First-principles data

compound, symmetry, system, method, remark, result
theta-Al2O3, -, "N–N defect pair (N_O–N_O), charge +1, spin 1/2, on the O site with 3 Al at a mean 1.79 Å and the O site with 3 Al at a mean 1.79 Å, about C2h symmetry, nucleus: O with 3 Al at 1.73 to 1.91 Å, 3.22 Å from the atom with the most spin, mean of 4 alike", HSE06 hybrid DFT, this charge is never the stable one, "¹⁷O Fermi contact term -0.28 MHz; axial component of the ¹⁷O hyperfine tensor, (A∥ − A_iso)/2 -0.62 MHz; ¹⁷O NQCC 3.24 MHz; ηQ 0.43; local spin population from Voronoi analysis 0.002 electrons; spin-up minus spin-down p occupation in the atom's PAW sphere 0.002 electrons"
m-ZrO2, -, "Al–H defect pair (Al_Zr–H_i), charge +1, spin 1/2, about C1 symmetry, nucleus: O with 3 Zr at 2.05 to 2.17 Å, 2.67 Å from the atom with the most spin", HSE06 hybrid DFT, "a lower, rearranged state exists", "¹⁷O Fermi contact term -9.33 MHz; axial component of the ¹⁷O hyperfine tensor, (A∥ − A_iso)/2 -10.5 MHz; ¹⁷O NQCC -0.60 MHz; ηQ 0.86; local spin population from Voronoi analysis 0.060 electrons; s-orbital spin population in the atom's PAW sphere 0.002 electrons"
HfO2, Pca21, "Ti on Hf's site next to Zr on Hf's site, charge +1, spin 1/2, about C1 symmetry, nucleus: O with 2 Hf at 2.14 to 2.26 Å, 1 Ti at 2.15 Å and 1 O at 2.30 Å, with the most spin", HSE06 hybrid DFT, "a lower, rearranged state exists; the electron may be partly the host's own", "¹⁷O Fermi contact term -57.8 MHz; axial component of the ¹⁷O hyperfine tensor, (A∥ − A_iso)/2 -98.3 MHz; ¹⁷O NQCC -9.84 MHz; ηQ 0.05; local spin population from Voronoi analysis 0.631 electrons; s-orbital spin population in the atom's PAW sphere 0.012 electrons"
hafnon (HfSiO4), -, "F–vacancy defect pair (F_O–V_O), charge -2, spin 1/2, about Cs symmetry, nucleus: O with 1 Si at 1.64 Å and 2 Hf at 2.05 to 2.32 Å, 2.32 Å from the atom with the most spin, mean of 2 alike", HSE06 hybrid DFT, -, "¹⁷O Fermi contact term -2.54 MHz; axial component of the ¹⁷O hyperfine tensor, (A∥ − A_iso)/2 -2.74 MHz; ¹⁷O NQCC -3.42 MHz; ηQ 0.87; local spin population from Voronoi analysis 0.024 electrons; spin-up minus spin-down p occupation in the atom's PAW sphere 0.009 electrons"
MgO, "Fm-3m, no. 225", "N–vacancy defect pair (N_O–V_Mg), charge -1, spin 1, about C2v symmetry, nucleus: O with 5 Mg at 1.99 to 2.06 Å, 3.05 Å from the atom with the most spin, mean of 4 alike", DD-PBE0 on HSE06 geometries, -, "¹⁷O Fermi contact term -2.52 MHz; axial component of the ¹⁷O hyperfine tensor, (A∥ − A_iso)/2 -2.06 MHz; ¹⁷O NQCC 1.25 MHz; local spin population from Voronoi analysis 0.020 electrons"
HfZrO4, Pc, "La on Zr's site next to interstitial H, polar orthorhombic phase, Hf and Zr in alternate (001) planes, charge +1, spin 1/2, about C1 symmetry, nucleus: O with 1 O at 2.07 Å, 2 Hf at 2.19 to 2.34 Å and 2 Zr at 2.22 to 2.26 Å, 2.07 Å from the atom with the most spin", DD-PBE0 on HSE06 geometries, "a lower, rearranged state exists", "¹⁷O Fermi contact term -69.3 MHz; axial component of the ¹⁷O hyperfine tensor, (A∥ − A_iso)/2 -65.7 MHz; ¹⁷O NQCC -6.44 MHz; local spin population from Voronoi analysis 0.402 electrons"